| Compound | Functional | d_min(adatom–Hf) at the lowest-energy adsorption site [Å] | Height above the topmost atom of the clean surface at the most stable adsorption site [Å] | Magnitude of the Hirshfeld atomic spin population N↑ − N↓ of the adatom at the minimum-energy site [Bohr magnetons] |
|---|---|---|---|---|
| isolated Ti adatom on Hf(0001) | DFT-PBEsol | 2.66 | 2.02 | 1.43 |